First-principles data

[PET-MAD-S 1.6 (machine-learned potential)] B2 ruthenium aluminide [Pm-3m, cubic] (remark: without LO-TO splitting): highest zone-center phonon frequency = 320 cm⁻¹
[MACE-MPA-0+D3(BJ) (machine-learned potential)] GaAl3N4 [R-3m]: volume = 8.4 Å³ per atom
[SCAN] YRh2PtB [P4/mmm]: formation energy = -0.96 eV per atom
[DFT (PBEsol)] hexagonal NbCuSn [P63/mmc, hexagonal]: elastic Debye temperature = 298.7 K
[HSE06 hybrid DFT] Cd2Zn2SSe3 [Amm2]: theoretical band gap = 1.85 eV
[DFT (PBEsol)] tetragonal NiAg3 [P4/mmm, tetragonal]: resistivity times mean free path, ρλ (mean over directions) = 9.394 10⁻¹⁶ Ω m², resistivity times mean free path, ρλ (in the basal plane) = 8.964 10⁻¹⁶ Ω m², resistivity times mean free path, ρλ (along c) = 10.39 10⁻¹⁶ Ω m², Poisson's ratio (Hill average) = 0.367, longitudinal speed of sound in a polycrystal = 4.253 km/s, transverse speed of sound in a polycrystal = 1.950 km/s
[PBEsol on HSE06 bands + SOC] Li4SSe [R-3m]: electron mobility at 300 K (mean over directions) = 122.6 cm²/(V s), electron mobility at 300 K (in the basal plane) = 122.5 cm²/(V s), electron mobility at 300 K (along c) = 122.8 cm²/(V s), hole mobility at 300 K (mean over directions) = 29.33 cm²/(V s), hole mobility at 300 K (in the basal plane) = 40.09 cm²/(V s), hole mobility at 300 K (along c) = 7.821 cm²/(V s)
[r2SCAN meta-GGA] Mg3Hg2ZnTe6 [P3m1] (remark: doubtful): lattice thermal conductivity along the c axis at 300 K = 0.769 W/(m K)
[DFT (PBEsol)] chalcopyrite silver thiogallate [I-42d, tetragonal], +2.4% uniaxial strain along [110], other dimensions held: energy relative to the unstrained cell = 4.210 meV/atom, uniaxial stress, positive in tension = 2.633 GPa
[HSE06 hybrid DFT] tetragonal In2Al2N3As [P-4m2, tetragonal]: theoretical band gap = 0.00 eV
[DFT (PBEsol)] TiNi [Pnma] (remark: doubtful): electron-phonon coupling constant λ = 0.329, electrons' mean free path at 300 K = 3.385 nm
[r2SCAN meta-GGA] rhombohedral SbAsN6 [R3, rhombohedral], +1.5% uniaxial strain along [11-20], other dimensions held: energy relative to the unstrained cell = 1.070 meV/atom, uniaxial stress, positive in tension = 1.970 GPa